DFT results

With r2SCAN, we obtain for P diffusing interstitially in niobium trialuminide (NbAl₃) in I4/mmm (highest-energy transition state of 3D migration, P with 4 Al and 2 Nb neighbors, host Al off-site) a minimum P-Al distance of 2.12 angstrom, a minimum P-Nb distance of 2.52 angstrom, a P–vacancy distance (vacancy on the nearest ideal Al site) of 1.13 angstrom and a phosphorus hopping distance of 1.83 angstrom.